Simulation summary

Compound	Space group	Case	Functional	Remark	Result	lab value
monoclinic Ni2FeS4	#12	-	r²SCAN	doubtful: it relaxed to a cell whose proportions differ from the given one's by over 8%	density of states within about 0.2 eV of the Fermi level 0.409 states/eV per atom; spin polarisation near the Fermi level -59.83 %; shear modulus (Hill average) 42.47 GPa; Young's modulus (Hill average) 108.2 GPa; largest spin moment on one atom 3.395 μB; Poisson's ratio (Hill average) 0.274	-
rhombohedral FeTi3Te6	#148	-	vdW-DF-cx	-	density of states within about 0.2 eV of the Fermi level 0.728 states/eV per atom	-
monoclinic Ga2CaSr2As4	#12	biaxial ε∥ = -2.4%, (001) plane	GGA-PBEsol	-	density of states within about 0.2 eV of the Fermi level 0.082 states/eV per atom; energy relative to the unstrained cell 8.141 meV/atom; mean in-plane stress, positive in tension -2.244 GPa	-
rhombohedral TiVCN	#160	-	optB88-vdW	-	density of states within about 0.2 eV of the Fermi level 0.440 states/eV per atom; mean Fermi velocity 4.118 10⁵ m/s	-
tetragonal Mn3TaTi2	#123	-	GGA-PBEsol	-	density of states within about 0.2 eV of the Fermi level 0.865 states/eV per atom	-
rhombohedral lanthanum ferrite	#167	-	GGA-PBEsol	-	density of states within about 0.2 eV of the Fermi level 0.550 states/eV per atom; spin polarisation near the Fermi level -64.03 %; largest spin moment on one atom 2.593 μB	LaFeO3 (orthorhombic perovskite, Pnma): ordered moment 4.4 μB (for Fe, neutron diffraction)
TiCoCuNi	F-43m	-	GGA-PBEsol	-	density of states within about 0.2 eV of the Fermi level 0.939 states/eV per atom; mean Fermi velocity 2.000 10⁵ m/s	-
hexagonal yttrium monotelluride	#187	-	SCAN	-	density of states within about 0.2 eV of the Fermi level 1.295 states/eV per atom; mean Fermi velocity 2.829 10⁵ m/s	-
tetragonal FeRuLaSi2	#119	-	TPSS	-	density of states within about 0.2 eV of the Fermi level 0.547 states/eV per atom	-
tetragonal In5RhSc	#123	-	SCAN	-	density of states within about 0.2 eV of the Fermi level 0.293 states/eV per atom	-
rock-salt ZrN	Fm-3m	-	LDA (VWN)	-	density of states within about 0.2 eV of the Fermi level 0.336 states/eV per atom; mean Fermi velocity 10.11 10⁵ m/s	-
trigonal Cu2ScCaGe2	#164	-	r2SCAN-L	-	density of states within about 0.2 eV of the Fermi level 0.422 states/eV per atom	-